Simulation summary

WHg<sub>3</sub>N<sub>4</sub> [I-42m, No. 121], [001] axis strained uniaxially by +1%
functional: MACE-MPA-0 (machine-learned potential)
volume: 16.6 Å³ per atom

AuPt [Cmmm, No. 65]
functional: mBEEF
volume: 15.9 Å³ per atom

GaAu<sub>2</sub>RuSc<sub>4</sub> [R-3m, No. 166]
functional: SG4
volume: 18.1 Å³ per atom

Hg<sub>3</sub>Cd<sub>2</sub>S<sub>2</sub>Se<sub>3</sub> [Cm, No. 8]
functional: MACE-MPA-0 (machine-learned potential)
volume: 29.1 Å³ per atom